DFT (r2SCAN) predicts that wurtzite GaN with Sr on 8.33% of the cation sites and Sn on 8.33% of the cation sites (stress-free, one quasi-random Ga40Sr4Sn4N48 cell, single domain) (remark: not checked against measurements) has an elastic constant C11 of 291 GPa, an elastic constant C12 of 119 GPa, an elastic constant C13 of 97 GPa, an elastic constant C33 of 310 GPa and an elastic constant C44 of 79 GPa.

r²SCAN+rVV10 predicts that Sr,Nb-codoped polar orthorhombic HfO2 (Pca2₁) with 3.12% Sr and 6.25% Nb on the cation sites (no applied stress, random alloy modelled by one Hf29Nb2SrO64 SQS, single-domain, axis convention: 1 the longest axis, 3 parallel to P on the fluorite-referenced branch) (remark: not checked against measurements) has an elastic constant C11 of 386 GPa, an elastic constant C22 of 401 GPa, an elastic constant C33 of 385 GPa, an elastic constant C23 of 131 GPa, an elastic constant C13 of 114 GPa and an elastic constant C12 of 151 GPa.

r²SCAN+rVV10 predicts that Y,W-codoped polar orthorhombic HfO2 (Pca2₁) with 6.25% Y and 3.12% W on the cation sites (no applied stress, random alloy modelled by one Hf29Y2WO64 SQS, single-domain, axis convention: 1 the longest axis, 3 parallel to P on the fluorite-referenced branch) (remark: not checked against measurements) has an elastic constant C11 of 386 GPa, an elastic constant C22 of 402 GPa, an elastic constant C33 of 392 GPa, an elastic constant C23 of 130 GPa, an elastic constant C13 of 114 GPa and an elastic constant C12 of 149 GPa.

hybrid DFT (HSE06) gives polar Pca2₁ HfO2 with cation-site Al and anion-site H fractions of 3.12% and 1.56% respectively (no applied stress, random alloy modelled by one Hf31AlO63H SQS, single-domain, axis convention: 1 the longest axis, 3 parallel to P on the fluorite-referenced branch) (remark: not checked against measurements) an elastic constant C11 of 358 GPa, an elastic constant C22 of 410 GPa, an elastic constant C33 of 404 GPa, an elastic constant C23 of 130 GPa, an elastic constant C13 of 101 GPa and an elastic constant C12 of 135 GPa.

DFT (r2SCAN) predicts that polar Pca2₁ Hf0.5Zr0.5O2 with cation-site La and anion-site H fractions of 6.25% and 3.12% respectively (no applied stress, random alloy modelled by one Hf15Zr15La2O62H2 SQS, single-domain, axis convention: 1 the longest axis, 3 parallel to P on the fluorite-referenced branch) (remark: not checked against measurements) has an elastic constant C11 of 338 GPa, an elastic constant C22 of 372 GPa, an elastic constant C33 of 367 GPa, an elastic constant C23 of 125 GPa, an elastic constant C13 of 101 GPa and an elastic constant C12 of 133 GPa.

hybrid DFT (HSE06) predicts that polar Pca2₁ Hf0.5Zr0.5O2 with cation-site La and anion-site Cl fractions of 6.25% and 3.12% respectively (no applied stress, random alloy modelled by one Hf15Zr15La2O62Cl2 SQS, single-domain, axis convention: 1 the longest axis, 3 parallel to P on the fluorite-referenced branch) (remark: not checked against measurements) has an elastic constant C11 of 316 GPa, an elastic constant C22 of 349 GPa, an elastic constant C33 of 353 GPa, an elastic constant C23 of 114 GPa, an elastic constant C13 of 84 GPa and an elastic constant C12 of 122 GPa.

DFT (LDA) gives Si,Ti-codoped polar orthorhombic ZrO2 (Pca2₁) with 3.12% Si and 3.12% Ti on the cation sites (no applied stress, random alloy modelled by one Zr30SiTiO64 SQS, single-domain, axis convention: 1 the longest axis, 3 parallel to P on the fluorite-referenced branch) (remark: not checked against measurements; the polar phase is strongly distorted) an elastic constant C11 of 308 GPa, an elastic constant C22 of 394 GPa, an elastic constant C33 of 398 GPa, an elastic constant C23 of 136 GPa, an elastic constant C13 of 127 GPa and an elastic constant C12 of 132 GPa.